Simulation summary

compound	symmetry	case	theory	remark	result
gas-phase dissociation Ni(OH)(iPr-amd)⁻ → Ni(OH) + iPr-amd⁻	-	iPr-amd: N,N'-diisopropylacetamidinato	ωB97M-V//ωB97X-D3(BJ)	not checked against measurements	dissociation energy at 0 K 2.79 eV
wurtzite GaN	P63mc	Fe on Ga's site next to Si on Ga's site, charge +1, spin 5/2, about C1 symmetry, nucleus: Si with 4 N at 1.77 to 1.79 Å, part of the defect, 3.18 Å from the atom with the most spin	r2SCAN on HSE06 geometries	-	net spin on the atom (in its Voronoi cell) 0.011 electrons
gas-phase oxygen atom transfer reaction NiCl$_2$ + N$_2$O → NiOCl$_2$ + N$_2$	-	-	transition-state theory with Eckart tunneling on CCSD(T)//ωB97X-D3(BJ)	the same calculation in ωB97M-V missed its lab check on rates; needs a change of spin, so may be far slower; a path in another spin may be far faster; a far lower saddle may exist; its basis overbinds saddles with such heavy atoms, so the barrier is probably too low	log10 of the rate constant in cm³ molecule⁻¹ s⁻¹ (100 °C, quintet path, high-pressure limit) -49.4; log10 of the rate constant in cm³ molecule⁻¹ s⁻¹ (200 °C, quintet path, high-pressure limit) -41.2; log10 of the rate constant in cm³ molecule⁻¹ s⁻¹ (300 °C, quintet path, high-pressure limit) -35.8; log10 of the rate constant in cm³ molecule⁻¹ s⁻¹ (400 °C, quintet path, high-pressure limit) -32.0
tetragonal strontium titanate	I4/mcm, no. 140	point defect Ir$_{Ti}$, charge 0, spin 1/2, about C1 symmetry, nucleus: Ir with 6 O at 1.95 to 2.01 Å, part of the defect and with the most spin	HSE06	transition-metal guests' couplings missed their lab check; much of the isotropic part may be the PAW potential's error; the PAW potential made test molecules' isotropic parts too large; some of the distortion may be the host's own; the orbital term is left out, and may be large; the isotropic part lacks core polarization; in a test radical the isotropic part was over 25% off the all-electron value	isotropic ¹⁹³Ir hyperfine coupling a -81.1 MHz
hydrogenated amorphous silicon carbide (SiC:H) with 42% H (modelled as Si40C44H60)	-	reaction Si-H + H2S → Si-SH + H2 of one molecule with one Si-H bond, at one 1.49 Å bond picked for a low product, with the attacked Si bonded to 1 H and 3 C, and the leaving H to 1 Si	PBE0-D3(BJ) on r2SCAN+rVV10 geometries	not checked against measurements; the glass is a bond-switching model	energy of the molecule beside the bond before it reacts (relative to the free gas and the empty glass) 0.42 eV
solid Ta(C8H16N2)(C5Me5)(NHtBu) (C8H16N2 has SMILES C=C([N-]C(C)C)[N-]C(C)C)	-	molecular crystal, space group P21/c, 4 formula units per primitive cell	r2SCAN-D4//rev-vdW-DF2	the same calculation in rev-vdW-DF2 missed its lab check on differences between like compounds	static sublimation energy (no vibrations) 116.6 kJ/mol; sublimation enthalpy at 298 K (estimated as the static energy minus 2RT) 111.7 kJ/mol; D4 dispersion part of the static sublimation energy 81.0 kJ/mol
2H-aluminum nitride	-	point defect Al$_{N}$, total spin moment of 3 μB in the +1 charge state and 2 μB in the 0 charge state	HSE06 + one-dimensional multiphonon theory	the carrier changes its orbital on the way; from an extrapolated curve; other routes probably dominate; such values missed their lab check badly, and real capture can be far faster	direct multiphonon capture cross-section at 300 K (electron capture at charge +1) 2.4e-18 cm²; direct multiphonon capture cross-section at 150 K (electron capture at charge +1) 1.7e-18 cm²; direct multiphonon capture cross-section at 450 K (electron capture at charge +1) 5.1e-18 cm²; direct multiphonon capture coefficient at 300 K (electron capture at charge +1) 5e-11 cm³/s; activation energy of the capture cross-section near 300 K (electron capture at charge +1) 0.04 eV
reaction of aqueous OH⁻ and N(CH$_3$)$_4$⁺ with Si(OSiH$_3$)(SiH$_3$)$_2$-H that breaks its Si-H bond (a cluster representing the native oxide on silicon)	-	associative reaction path, 1 M etchant as a preformed complex, 3 added explicit waters	ωB97M-V/C-PCM//B3LYP-D4	this method missed its lab check; rough, as its top isn't a saddle	Gibbs energy barrier at 25 °C (largest rise from the reactants or any minimum reached first) 34.5 kJ/mol; log10 of the Eyring rate per bond in s⁻¹ (25 °C, 1 mol/L of preassociated etchant) 6.8